DFT (r2SCAN) predicts that a film, in (001) orientation, of Ni$_{3}$Bi$_{2}$Te$_{2}$ (thickness: approx. 12 Å, indexing: ordered cell, substitution: P for outermost Bi) has a density of states within about 0.2 eV of the Fermi energy of 0.652 states/eV per atom.
hybrid DFT (HSE06) predicts that a (101)-oriented Hf$_{3}$FeRh$_{2}$ surface [P4/mmm, #123] (11.9 Å slab) has a magnetic moment per atom of 0.24 Bohr magnetons per atom.
hybrid DFT (HSE06) gives Zn substituting for Cu in La2Cu2O5 [Pbam] (1 in 8) a density of states within about 0.4 eV of the Fermi energy of 0.164 states/eV per atom.
hybrid DFT (HSE06) predicts that a (010)-oriented Co$_{6}$GaAl$_{5}$ surface [Cmmm, #65] (6.0 Å slab) has a density of states within about 0.2 eV of the Fermi energy of 0.347 states/eV per atom.
hybrid DFT (HSE06) predicts that a (11$\bar{2}$0)-oriented C40 vanadium disilicide surface (7.5 Å slab) has a density of states within about 0.2 eV of the Fermi energy of 0.386 states/eV per atom.
DFT (r2SCAN) gives the P$_\text{O}$ defect in delafossite copper indium oxide [R$\bar{3}$m, #166] (1 in every 14 substituted) a lattice parameter a of 3.349 Å, a unit-cell edge length c of 17.67 Å, a mean nearest-neighbor distance d$_{NN}$ of the dopant site of 2.024 Å and a per-atom volume change ΔV/V$_{0}$ of 4.623 %.
PBEsol+DMFT predicts that the Pt$_\text{Pd}$ defect in VPd$_{3}$ [P6$_{3}$/mmc, #194] (1 in every 18 substituted) has a largest lasting magnetic moment of any d shell in the paramagnetic regime of 1.455 μB and a maximum instantaneous local moment of a d shell of 2.337 μB.
sX-LDA predicts that the neutral Va$_\text{Hf}$ defect in HfSTe [P2$_{1}$/m, #11] (supercell size: 24 atoms) has a theoretical maximum bandgap in the neighbourhood of the Fermi energy of 0.970 eV and a theoretical ε(lowest unoccupied) − ε(highest occupied) of 0.970 eV.
DFT (r2SCAN) gives PbSnSe$_{2}$ [Cmmm, #65] a lattice parameter a of 8.623 Å, a lattice constant b of 17.21 Å, a unit-cell edge length c of 6.122 Å, a ρ of 7.074 g/cc, an average distance from each atom to its closest neighbor of 3.022 Å and a shortest interatomic distance d$_{min}$ of 3.004 Å.
SCAN+rVV10 gives the neutral Ga$_\text{Al}$ defect in Mg$_{3}$GaAlN$_{4}$ [Cc, #9] (36-atom host supercell, chemical potentials taken from the elemental phases) (remark: doubtful: it includes the strain energy of another functional's geometry) a formation energy of 2.19 eV.
DFT (r2SCAN) gives a (10$\bar{1}$1)-oriented CaPt$_{6}$B$_{2}$ surface [P6/mmm, #191] (10.8 Å slab) a density of states within about 0.2 eV of the Fermi energy of 0.466 states/eV per atom.
PET-OMat-S (machine-learned potential) gives SnGe$_{5}$Se$_{3}$Te$_{2}$S [Cm, #8] a Voigt–Reuss–Hill shear modulus of 17.64 GPa, an E$_{VRH}$ of 44.33 GPa, a maximum zone-centre vibrational frequency of the computational cell of 232.6 cm⁻¹, an excess enthalpy over a mechanical mixture of Cm SnGe$_{5}$Se$_{3}$Te$_{3}$ and Cm SnGe$_{5}$Se$_{3}$S$_{3}$ of 5.600 meV atom⁻¹, a Poisson's ratio (Hill) of 0.257 and a polycrystalline longitudinal sound velocity of 3.170 km s⁻¹.
As measured, CuInS2 (chalcopyrite, I-42d) has an electron affinity of 4.04 eV. DFT (PBEsol) gives a (100)-oriented copper indium sulfide surface [Pnma, #62] (19.2 Å slab) an E$_{vac}$ − E$_{CBM}$ of 5.12 eV.
r2SCAN+SOC gives Pt$_{4}$AuZn$_{10}$ [C2/m, #12] a density of states within about 0.4 eV of the Fermi energy of 0.304 states/eV per atom.
DFT (r2SCAN) gives a (101)-oriented SrCa$_{3}$Zn$_{2}$ surface [P4/mmm, #123] (14.3 Å slab) an average distance from each atom to its closest neighbor of 3.212 Å, a slab thickness d between the centres of the outermost atoms of 12.60 Å and a shortest interatomic distance d$_{min}$ of 2.974 Å.
BEEF-vdW gives Sn substituting for Bi in Bi2MnNiO6 [P21/c] (1 in 8) (remark: doubtful: it includes the strain energy of another functional's geometry) a ΔE$_{sub}$ of 0.34 eV.
GAM gives the Bi$_\text{P}$ defect in Cs$_{2}$Ca$_{2}$PAs [P4mm, #99] (doped with 25% bismuth) a theoretical maximum bandgap in the neighbourhood of the Fermi energy of 1.260 eV and a theoretical ε(lowest unoccupied) − ε(highest occupied) of 1.260 eV.
DFT (PBEsol) predicts that CaNi$_{2}$In$_{2}$ [C2/m, #12] has an incompressibility of 73 GPa.
DFT (PBEsol) gives the (101) surface of RhPt5Pd4 [P4/mmm] (10.9 Å film) an E$_{vac}$ − E$_{F}$ of 5.13 eV.
DFT (PBEsol) gives In$_{3}$Al$_{2}$AsSb$_{4}$ [C2, #5] a formation enthalpy of -0.13 eV atom⁻¹.
DFT (r2SCAN) gives the (10-10) surface of LiYbCu2P2 [P-3m1] (13.6 Å film) (remark: doubtful) an E$_{vac}$ − E$_{F}$ of 4.92 eV.
DFT (PBEsol) gives the neutral Ru$_\text{Si}$ defect (next to 3 Ru and 6 Ta) in TaRuSi [P2$_{1}$/m, #11] (36-atom host supercell, chemical potentials taken from the elemental phases) a formation energy of 2.62 eV.
hybrid DFT (HSE06) gives the Sb$_\text{Te}$ defect (site 1 of 2) in SrSn$_{2}$Te$_{3}$ [C2/m, #12] (1 in every 15 substituted) (remark: doubtful: the cells may differ in a second way, such as a distortion that only some of them made, so their differences needn't come from the stated change) a ΔE$_{sub}$ of 1.56 eV.
HISS gives a (11$\bar{2}$0)-oriented Mo$_{2}$CSi surface [P$\bar{6}$m2, #187] (8.9 Å slab) (remark: doubtful: it includes the strain energy of another functional's geometry) an E$_{surf}$ of 2.72 J m-2.
hybrid DFT (HSE06) gives a film, in (100) orientation, of TlHBr$_{2}$ (thickness: approx. 7 Å, indexing: ordered cell, substitution: Cl for outermost Br) an E$_{vac}$ − E$_{CBM}$ of 2.93 eV.
hybrid DFT (HSE06) gives Te substituting for As in Al6N3P2As [Pm] (1 in 4) (remark: doubtful: it includes the strain energy of another functional's geometry) a ΔE$_{sub}$ of 1.52 eV.
r2SCAN+rVV10 predicts that the Zn$_\text{Cu}$ defect in CaMg$_{2}$Cu$_{2}$ [I4/mmm, #139] (1 in every 10 substituted) has a ΔE$_{sub}$ of -0.28 eV.
DFT (PBEsol) predicts that Mn substituting for V in V3S4 [P63/m] (1 in 12) (remark: doubtful: it relaxed to a cell whose proportions differ from the given one's by over 8%) has a ΔE$_{sub}$ of 1.33 eV.
DFT (PBEsol) gives Cu$_{3}$AgAl$_{3}$ [P1, #1] a polycrystalline longitudinal sound velocity of 5.206 km s⁻¹, a speed of sound (shear waves, polycrystal) of 2.527 km s⁻¹ and an elastic-constant Debye temperature T$_{D}$ of 354.0 K.
MVS gives the neutral Va$_\text{Ca}$ defect in CaMg$_{2}$PAs [P3m1, #156] (supercell size: 45 atoms) (remark: doubtful: the moment doesn't fit the electron count, so bands are partly filled on this k-mesh) a net spin magnetic moment per cell of 1.248 μB and a largest on-site spin moment of 0.089 μB.
MACE-MPA-0 (machine-learned potential) predicts that a (11$\bar{2}$0)-oriented rhombohedral perovskite barium cerate surface (9.4 Å slab) has an E$_{surf}$ of 0.71 J m-2.
DFT (r2SCAN) gives Bi substituting for Te (site 2 of 2) in Ge6SSe3Te2 [P3m1] (1 in 6) a lattice parameter a of 3.967 Å, a unit-cell edge length c of 21.82 Å, an average distance from the dopant site to its 6 nearest neighbors of 2.997 Å and a per-atom volume change ΔV/V$_{0}$ of 0.785 %.